First-principles data

| Formula | Space group | Theory | Result |
|---|---|---|---|
| silver chromium disulfide | R-3m | DFT (PBE) | density ρ 4.77 g/cm³; energy relative to competing phases -6 meV atom⁻¹; E_coh 3.71 eV per atom |
| Sc2Rh3Sn3 | P63/mcm | r2SCAN meta-GGA | density ρ 8.22 g/cm³; energy relative to competing phases 161 meV atom⁻¹; E_coh 4.95 eV per atom; DOS at the Fermi level 0.55 per eV per atom |